Sr3V2O8 (R-3m), along: 0 0 1 | DFT-r2SCAN | ideal tensile strength: 11.8 GPa | tensile strain at the peak stress: 12 %
FeTiN2 (Pnma) | DFT-r2SCAN | bulk modulus: 200 GPa
Cs3SbO3 (P213, no. 198) | r2SCAN+rVV10 | density: 5.05 g/cm³ | energy above competing phases: -109 meV/atom | cohesive energy: 3.66 eV/atom
AlSi2P (R3m) | r2SCAN+rVV10 | shear modulus: 58 GPa | Young's modulus: 145 GPa
GeS (I4/m, no. 87) | r2SCAN+rVV10 | net moment: 0.00 μB per atom
Al4MnY3O12 (Ibca, no. 73), ion: Cu, by: interstitial, directions: 1 | r2SCAN+U (on a learned potential's structures, which DFT didn't relax again where its forces were small, with any size correction from that potential's own relaxations) (remark: here with no correction for the supercell's size) | migration barrier for interstitial Cu along the easiest path: 0.57 eV
NiScP (Pnma, no. 62) | DFT-r2SCAN | net moment: 0.00 μB per atom
Li6Mo2Te3Se4 (P312) | DFT-HSE06 | calculated least direct gap: 1.28 eV
Pd3CuCsSe4 (P3m1, no. 156) | r2SCAN+rVV10 | calculated band gap: 0.71 eV
Al4Ru4Ta (Cmmm, no. 65) | DFT-r2SCAN | volume: 14.0 Å³ per atom
BeBa2SiO2N2 (Pmna, no. 53) | r2SCAN+rVV10 | volume: 14.0 Å³ per atom
Ta3AlN4 (10-13) surface (P63/mmc, no. 194) | DFT-PBEsol | surface energy: 2.82 J/m²
FeMg3O4 (Pm-3m, no. 221) | DFT-HSE06 | volume: 9.5 Å³ per atom
Ac2Hf2O7 (Fd-3m) | DFT-HSE06 | calculated band gap: 5.95 eV
GdLiSiO4 (Pnma, no. 62) | DFT-HSE06 | calculated band gap: 6.59 eV
Co2MoWB2 (120) surface (Pmn21, no. 31), NM calculation | DFT-r2SCAN | work function: 4.97 eV